First-principles data

With DFT (r2SCAN), we obtain for GeLa$_{6}$Te$_{5}$ [No. 12] a lattice constant a of 7.920 angstrom, a unit cell dimension b of 13.72 angstrom and a c of 7.931 angstrom.